First-principles data

1. perovskite LaWN3: HSE06 mean atomic volume 12.8 Å3/atom
2. Pd4Cu3Al2 (P-3m1): r2SCAN mean atomic volume 13.4 Å3/atom